Calculated properties

[HSE06 hybrid DFT] B3 aluminum antimonide, K at the Al position: nearest-neighbour distance d_NN of K (neighbour: Sb), charge 0 = 3.14 Å, displacement of K from the lattice site in charge state 0 = 1.45 Å, nearest-neighbour distance d_NN of K (neighbour: Sb), charge -1 = 3.04 Å, displacement of K from the lattice site in charge state -1 = 1.36 Å, nearest-neighbour distance d_NN of K (neighbour: Sb), charge -2 = 3.01 Å, displacement of K from the lattice site in charge state -2 = 1.21 Å